r2SCAN+rVV10 run on hydroxyl-terminated monoclinic HfO₂(-111) with 2.3 terminal and 2.3 bridged OH per nm², band of the C-C stretch of CH bonded to two C (the 2nd highest in wavenumber of 3 such; one mode per cell) at the reacting site after the step OH* + aniline → NHPh* + H2O, slab model with a cell area of 1.3 nm² (remark: not checked against measurements; the product may have lower forms) finished: integrated IR absorption intensity per cell, polarised along the surface normal = 0.1 km/mol
LAK on r2SCAN geometries run on amorphous InGaZnO₄, O atom (bonded to 1 Ga and 2 Zn; to 1 Ga and 3 Zn without the defect; 2.68 Å from the defect) at an O vacancy (charge +2; the missing O was bonded to 1 Ga and 2 Zn; nearest metals Zn at 2.6 Å, Zn at 2.8 Å, Zn at 2.9 Å, Ga at 2.9 Å and Ga at 3.5 Å) (remark: such values missed their lab check; a learned potential made the glass) finished: C_Q (e²qQ/h) of ¹⁷O = 4.18 MHz
RPBE run on SiO₂ layer on Si₀.₇₅Ge₀.₂₅(110) strained to match silicon in-plane, Si dangling bond (backed by three Si, a centre of the Pb family) near the interface, 0.9 Å into the Si0.75Ge0.25 from interface 1, total charge 0, reaction: Si• + H2 → Si-H + H (remark: one path at one site in one model; the released atom ends up bonded, not free; the reactants have a lower arrangement; the same calculation in HSE06 missed its lab check) finished: initial-state energy relative to the isolated neutral dangling bond and gas-phase H₂ = 0.52 eV
optB88-vdW//rev-vdW-DF2 run on the reaction Al(CH3CH(CH3)O)Cl* → AlCl* + CH3CH(CH3)O* on Al-terminated γ-TiAl(110) (remark: the same calculation in rev-vdW-DF2 missed its lab check) finished: activation energy (Ea) relative to the adsorbed reactant state = 0.63 eV
rev-vdW-DF2 run on reaction Ru(CH3)(Cp)* → Ru(Cp)* + CH3* on Ru(0001) (remark: this method missed its lab check; no saddle, as the path falls straight to the products) finished: E_max(proposed path) − E(adsorbed reactant) = 0.34 eV
r²SCAN run on amorphous In-Ga-Zn-O (In:Ga:Zn = 2:1:1), Zn atom (neighbours O at 1.92, 1.94, 1.96 and 2.12 Å; H at 1.73 Å; nearest metal In at 2.93 Å; 1.73 Å from the defect) at interstitial H (charge 0; as H on metal; nearest metals Zn at 1.7 Å, In at 2.5 Å, Ga at 2.6 Å, In at 2.7 Å and In at 2.7 Å) (remark: a learned potential made the glass; the isotropic part lacks core polarization; this form is never the stable one in HSE06) finished: ⁶⁷Zn isotropic hyperfine parameter A_iso = -71.7 MHz, principal value of A(⁶⁷Zn) with the smallest magnitude = -57.6 MHz, intermediate-magnitude ⁶⁷Zn A-tensor principal component = -63.2 MHz, ⁶⁷Zn HFC tensor principal value of greatest magnitude = -94.4 MHz
HSE06 on r2SCAN geometries run on amorphous In-Ga-Zn-O (In:Ga:Zn = 10:1:1), O atom (neighbours Ga at 1.88 Å (which has 4 O), In at 2.19 Å (6 O), In at 2.21 Å (5 O), In at 2.43 Å (5 O); 3.59 Å from the defect) at interstitial H (charge -1; as H on metal; nearest metals In at 1.9 Å, In at 2.2 Å, In at 2.5 Å, In at 3.4 Å and In at 3.6 Å) (remark: such values missed their lab check; a learned potential made the glass; usually not the lowest form at this charge; includes a lasting rearrangement of the glass) finished: C_Q (e²qQ/h) of ¹⁷O = -3.45 MHz, EFG asymmetry parameter η = 0.58
r2SCAN+rVV10 with HSE06 band edges + a hydrogenic model with r2SCAN's band mass run on gamma-InSe [R3m], interstitial magnesium atom, at the chemical-potential limit giving the lowest formation energy, Δμ(Mg) = -1.64 eV (elemental reference) (remark: a lower state may be missing; not checked against measurements) finished: defect formation energy of the +1 charge state for EF at the valence band edge = 0.88 eV
LC-ωPBE-D3(BJ)/SMD//B3LYP-D4 run on aqueous cleavage of the Hf-O bond of Hf(OH)3-OZr(OH)3 (a cluster model of doped or mixed HfO2) by F⁻, 3 additional explicit waters, etchant concentration 1 mol/L, via initial coordination of the entering group to the metal (remark: this method missed its lab check; includes the metal's uptake of water; the metal may hold too few waters; forms with a further bridge, which can be much lower, were left out) finished: Gibbs free energy of association of the separated reactants into the reactant complex at 25 °C = -21.1 kJ/mol, G_rel of the 1st TS (forming Hf–F bond, 25 °C, zero at separated reactants) = -7.5 kJ/mol, free energy of intermediate 1 (bond not yet cleaved, new ligand other than water bound to the metal) at 25 °C with respect to the separated reactants = -87.6 kJ/mol, free energy at 25 °C of the second activated complex (2 hydrogen transfers) relative to the sum of the individual reactant free energies = -50.8 kJ/mol, Gibbs free energy of the second intermediate (bond intact, new non-water ligand on the metal) relative to the separated reactants at 25 °C = -88.4 kJ/mol, free energy of the third transition state (Hf-O bond breaking) with respect to the isolated reactants at 25 °C = -28.7 kJ/mol
ωB97M-V//r2SCAN+rVV10 run on α-phase Al₂O₃(0001) surface after hydroxylation, with an areal density of bridging OH of 15.3 nm⁻², reaction O-H* + SiH2(NHtBu)2 → O-SiH2(NHtBu)* + tBuNH2 (first ligand exchange), 1.37 nm² simulation cell (remark: not checked against measurements) finished: adsorption energy before reaction (negative if bound) = -1.16 eV, E(separated products) − E(separated reactants) = -0.74 eV, reaction energy at the most stable site found, from separated reactants to separated products = -1.08 eV, pre-desorption reaction energy, from separated reactants to adsorbed products = -1.40 eV, ΔE_des of the gaseous product = 0.66 eV
binary-encounter-Bethe (BEB) theory on Hartree-Fock orbitals with an ωB97M-V threshold run on gaseous Ta(NH2)4, name: tetraamidotantalum (remark: not checked against measurements; Hartree-Fock's electronic state may differ from DFT's) finished: σ_ion (total, electron impact, 8 eV) = 0.453 Å², σ_ion (total, electron impact, 10 eV) = 0.793 Å², σ_ion (total, electron impact, 12 eV) = 1.69 Å², σ_ion (total, electron impact, 15 eV) = 3.34 Å², σ_ion (total, electron impact, 20 eV) = 6.62 Å², σ_ion (total, electron impact, 30 eV) = 11.1 Å²
r2SCAN+rVV10 run on bare NiSi (010) substrate (Pnma axes, b < a, c), surface Si atom (bonded to 4 Ni and Si, and to Cl of the adsorbate; 0.1 Å below the adsorbate-free surface's top heavy atom) beside intact adsorbed SiCl4, coverage = 0.89/nm2 (remark: the thin slab distorts; the surface is metastable, as it has a lower form; at best metastable, as a reacted form is lower) finished: smallest bonded Si–Ni distance = 2.25 Å, longest Si-Ni bond distance = 2.39 Å, bond length d(Si-Si) = 2.41 Å, Si(surface)-Cl(adsorbate) bond distance = 2.36 Å
r2SCAN+rVV10 run on yttrium- and titanium-doped Pca2_1 Hf₀.₅Zr₀.₅O₂ with the two dopants on 6.25% and 3.12% of the cation sites respectively and 1.56% of the O sites vacant for charge compensation, σ = 0, one Zr₁₅Hf₁₄Y₂TiO₆₃ SQS supercell, coherent polarization reversal with polar/spacer layer exchange (remark: not checked against measurements) finished: polarization switching barrier = 33.2 meV per formula unit, energy of the polarization-reversed state with respect to the starting state, for a fixed dopant arrangement = 8.1 meV per formula unit, switched charge density along c divided by two (Ps) = 48.3 μC/cm2
LDA run on wurtzite-type GaN containing Si at 12.5% of cation sites and charge-balancing cation vacancies at 4.17% of cation sites, fully relaxed, single Ga₄₀Si₆N₄₈ SQS, single domain (remark: the same calculation in r2SCAN+rVV10 missed its lab check) finished: piezoelectric charge constant d33 = 3.0 pm/V, piezoelectric charge constant d31 = -1.5 pm/V, piezoelectric charge constant d15 = -3.4 pm/V, d33,f of a substrate-clamped film along the c axis = 2.25 pm/V
HSE06 run on wurtzite GaN [P6₃mc], interstitial cobalt atom, net charge +1, S = 1 spin state, roughly trigonal (C_3v) finished: spin population summed over all Co atoms = 1.83 electrons, spin population summed over all Ga atoms = 0.02 electrons, spin population summed over all N atoms = 0.15 electrons
rev-vdW-DF2 run on Sn in place of one Co atom 0.7 Å below the Si-terminated CoSi2(111) surface, Sn relaxes off the site (remark: this method missed its lab check on pure metals; the thin clean slab is slightly more stable with its upper planes slid) finished: substitution energy (Sn taken from solid α-Sn, Co returned to ferromagnetic solid Co) = 1.23 eV